First-principles data

DD-PBE0 predicts that nitrogen substituting for oxygen in amorphous InGaZnO4 generated with a cooling rate of 3 K/ps (at an O site originally bonded to Ga at 1.84 Å, Ga at 1.86 Å, In at 2.20 Å) (remark: a learned potential made the glass; not checked against measurements, and a related check on crystals missed; a single hole may be bound too weakly; one site in one model) has a (0/−) thermodynamic transition level below the conduction band edge of 1.62 eV and a (0/−) thermodynamic transition level above the valence band edge of 2.05 eV.

rev-vdW-DF2 predicts that the band of the bend of SiH bonded to Si (mixed with the bend of SiH bonded to three Si; one mode per cell) at the reacting site after the step SiH2CH3* → SiH* + CH4(g) (at two bonded surface atoms (Si-SiH2CH3 and Si-H)) on Si(110) slab with H atoms on the remaining surface sites (1.3 nm² cell) (remark: not checked against measurements; the product may have lower forms) has an infrared band strength per cell for out-of-plane polarisation of 0.3 km/mol.

scalar-relativistic Hartree-Fock predicts that an isolated pair of neutral Rh and Tl atoms (lowest electronic state found, relative to the separate atoms) (remark: not checked against measurements; lacks spin-orbit coupling, which matters here) has an interatomic potential energy U(r) at r = 1.1 Å of 196.4 eV, an interatomic potential energy U(r) at r = 1.2 Å of 130.1 eV, an interatomic potential energy U(r) at r = 1.3 Å of 86.90 eV, an interatomic potential energy U(r) at r = 1.4 Å of 58.43 eV, an interatomic potential energy U(r) at r = 1.5 Å of 39.28 eV and an interatomic potential energy U(r) at r = 1.6 Å of 26.18 eV.

transition-state theory on ωB97M-V//r²SCAN+rVV10 predicts that the reaction Ta(NMe2)5 → Ta(NMe2)4* + NMe2* (Ta(NMe2)5 = pentakis(dimethylamido)tantalum) on amorphous Al2O3 with 7.2 OH per nm² (1.11 nm² cell, gas at 10 Pa) (remark: r2SCAN+rVV10 missed its lab check on sticking probabilities; a higher saddle may lie on the way; a lower path may exist; crowded by its periodic images; includes a rearrangement of the surface; one patch of a glass that a learned potential made; other bonds change too; the slab has a lower form; with estimated vibrations) has a log10 of the net rate per site in s⁻¹ at 150 °C, for this reaction in the absence of competing ones of -20.0, a log10 of the net rate per site in s⁻¹ at 250 °C, for this reaction in the absence of competing ones of -14.9, a log10 of the net rate per site in s⁻¹ at 350 °C, for this reaction in the absence of competing ones of -13.0 and a log10 of the net rate per site in s⁻¹ at 450 °C, for this reaction in the absence of competing ones of -11.6.

rev-vdW-DF2//r²SCAN+rVV10 gives a rearranged form of fluorinated rutile TiO2(110), with terminal F and bridging F, after replacing 0.9 O per nm² by 2 F each (1.15 nm² cell) (remark: sensitive to the slab's thickness) an E_vac(modified) − E_vac(unmodified), each relative to the potential deep in the slab of 0.20 eV.

HSE06 (partly with r²SCAN force constants) + T-matrix and Boltzmann transport gives Al_i in β-SiC (charge +3, no free-carrier scattering) (remark: the same calculation in r2SCAN missed its lab check on dopants that give free carriers; the defect's scattering is probably a little low; may not be converged in the phonon mesh) a defect concentration for a 10% reduction in lattice thermal conductivity at room temperature of 6.6e+18 per cm³ and a defect concentration for a 50% reduction in lattice thermal conductivity at room temperature of 1.4e+20 per cm³.

optB88-vdW//rev-vdW-DF2 predicts that the reaction SiH2Br2* → SiH2Br* + Br* on Si-terminated NbSi2(10-12) (remark: not checked against measurements) has a reaction energy E_rxn, non-interacting separate adsorbates of -0.78 eV.

HSE06 on r²SCAN geometries gives a Ga atom (bonded to 5 O; to 6 O without the defect; 3.79 Å from the defect) at interstitial H (charge -1; as a hydroxyl; nearest metals Ga at 2.5 Å, Ga at 2.6 Å, Ga at 2.6 Å, Ga at 2.6 Å and In at 2.6 Å) in amorphous oxide with a metal composition of In:Ga:Zn = 1:2:1 (remark: such values missed their lab check; a learned potential made the glass; metals trap two of the electrons, and in HSE06 such forms are almost never as stable as charge +1) a NQCC C_Q for Ga-71 of 16.8 MHz.

r²SCAN+rVV10//rev-vdW-DF2 predicts that the reaction IrO(MeCp)* → Ir(MeCp)* + O* on Ir(111) (remark: the same calculation in rev-vdW-DF2 missed its lab check) has an E_TS − E_IS, with the adsorbed reactant as initial state of 0.54 eV.

ωB97M-V/SMD//B3LYP-D4 predicts that the reaction of Si(CH2SiH3)(OH)2–NHSiH3 (model compound for SiCN) with HF and the H3O⁺ ion that cleaves the Si–N linkage in water (3 further explicit waters, etchant at 1 mol/L, its parts already together, associative path) (remark: this method missed its lab check) has an electronic energy change on forming the reactant complex from the isolated reactants of -63.7 kJ/mol, an electronic energy of transition state 1 (silicon–fluorine bond formation) referenced to the infinitely separated reactants of -44.4 kJ/mol, an electronic energy ΔE of the addition intermediate referenced to the free reactants of -100.6 kJ/mol, an electronic energy of the silicon–nitrogen bond cleavage transition state (TS2) referenced to the infinitely separated reactants of -83.6 kJ/mol and an electronic energy of the post-reaction complex with respect to the separated reactants of -142.9 kJ/mol.

r²SCAN on r²SCAN+rVV10 geometries gives one CO2 molecule in amorphous SiOCN (hydrogen content 11 at.%, cell composition Si40O40N18C10H14) (remark: not checked against measurements; the glass is a bond-switching model; for the intact gas, which may also react with the glass) a solution energy at the most stable site (relative to the free gas, negative if bound, median of 5 cells) of -0.23 eV.

TASK predicts that an O vacancy near the interface between amorphous Al2O3 and bixbyite In2O3(001), Al2O3 on top (4.7 Å into the bixbyite In2O3 from interface 1, at a site bonded to 4 In) (remark: one site in one model; shallow levels aren't counted) has a lowest-energy charge state when the Fermi level lies at the valence band edge of bixbyite In2O3 of 2 e and a q_stable (E_F = E_CBM of bixbyite In2O3) of 0.00 e.

r²SCAN on HSE06 geometries predicts that v_Hf in monoclinic HfZrO4 (Pc) (polar orthorhombic phase, Hf and Zr in alternate (001) planes, charge -1, spin 1/2, about C1 symmetry, nucleus: O with 1 O at 1.32 Å, 1 Hf at 2.26 Å and 1 Zr at 2.42 Å, 1.32 Å from the atom with the most spin) (remark: the state is in doubt; in a test radical the isotropic part was over 25% off the all-electron value) has a ¹⁷O hyperfine coupling (A_xx + A_yy + A_zz)/3 of -53.8 MHz and a ¹⁷O anisotropic HFCC A_aniso (A∥ = A_iso + 2A_aniso) of -59.0 MHz.

transition-state theory on rev-vdW-DF2//r²SCAN+rVV10 gives the reaction N-H* + SiMe3(OMe) → N-SiMe3* + MeOH (SiMe3(OMe) = methoxytrimethylsilane) on amorphous Si3N4 surface with 4.3 NH2 nm⁻² and 4.3 NH nm⁻² (1.16 nm² cell, gas at 10 Pa) (remark: this method missed its lab check on sticking probabilities; a higher saddle may lie on the way; its edge-sharing tetrahedra may be unusually reactive; one patch of a glass that a learned potential made; the slab has a lower form) a log10 of the net rate per site in s⁻¹ at 150 °C, for this reaction in the absence of competing ones of -11.3, a log10 of the net rate per site in s⁻¹ at 250 °C, for this reaction in the absence of competing ones of -9.7, a log10 of the net rate per site in s⁻¹ at 350 °C, for this reaction in the absence of competing ones of -8.6 and a log10 of the net rate per site in s⁻¹ at 450 °C, for this reaction in the absence of competing ones of -7.8.

optB88-vdW//rev-vdW-DF2 predicts that acac_ad + H2O_ad → Hacac_ad + OH_ad on the (111) surface of Pt (Hacac: acetylacetone (enol), acac: acetylacetonate) (remark: not checked against measurements) has a reaction energy E_rxn, non-interacting separate adsorbates of 0.32 eV.

ωB97M-V//ωB97X-D3(BJ) predicts that the gas-phase dissociative ionization e⁻ + Zn(OH)(iPr-amd) → Zn(iPr-amd)⁺ + OH + 2 e⁻ (iPr-amd: N,N'-diisopropylacetamidinato) (remark: not checked against measurements) has a thermochemical threshold at 0 K of 10.64 eV.